low-density amorphous structure of InGaZnO<sub>4</sub> at 5.24 grams per cubic centimetre, O atom (bonded to 1 In and 2 Ga; 3.94 Å from the defect) at an O vacancy (charge 0; the missing O was bonded to 1 In, 1 Ga and 1 Zn; nearest metals Ga at 1.5 Å, In at 1.9 Å, Zn at 3.0 Å, Zn at 3.4 Å and Zn at 3.7 Å) by LAK on r2SCAN geometries (remark: such values missed their lab check; a learned potential made the glass) => ¹⁷O quadrupolar coupling constant C_Q 3.78 MHz